Calculated properties

Formula  Space group  System  Theory  Remark  Result
rubidium sodium chromium chloride (Rb₂NaCrCl₆)  Fm-3m  Ti-on-Cr substitution (Ti_Cr), site fraction 1/4  PET-OMat-S+D3(BJ) (machine-learned potential)  -  substitution energy -2.05 eV
CuMnSnSe4  Imma  neutral Sn-on-Mn antisite, 28-atom cell  AM05  -  density of states within about 0.4 eV of the Fermi level 0.323 states/eV per atom; spin polarisation near the Fermi level -19.81 %; net spin moment of the cell 7.645 μB; largest spin moment on one atom 3.590 μB
intermetallic W₂Fe₃Al₂  R3m  Ni-on-Fe substitution (Ni_Fe) (site 1 of 3), site fraction 1/12  PBEsol  -  lattice constant a 4.041 Å; lattice constant c 19.65 Å; mean distance from the doped site to its 11 nearest neighbours 2.588 Å; change in volume per atom 0.435 %
Ga₂SiS  I-42d  Sb-on-Si substitution (Sb_Si), 10% Sb doping  HSE06  -  calculated widest gap near the Fermi level 2.026 eV; calculated gap between filled and empty levels 0.000 eV
lanthanum copper nitride (La₃CuN₃)  P4/mmm  -  HISS  -  density of states within about 0.4 eV of the Fermi level 0.182 states/eV per atom
beryllium cadmium zinc telluride (BeCd₃Zn₂Te₆)  P1  neutral Cd antisite on the Te site (Cd_Te) (site 4 of 6), 24-atom simulation cell, with respect to the elemental phases  HSE06  doubtful: it includes the strain energy of another functional's geometry  formation energy 3.56 eV
magnesium hafnium sulfide (MgHf₄S₈)  C2/m  P-on-S substitution (P_S) (site 2 of 3), site fraction 1/16  PBEsol  -  density of states within about 0.4 eV of the Fermi level 0.295 states/eV per atom
zirconium tungsten nitride (Zr₃W₃N₄)  C2  neutral W vacancy defect (v_W) (site 1 of 2), 30-atom host supercell  PBEsol  -  density of states within about 0.4 eV of the Fermi level 0.375 states/eV per atom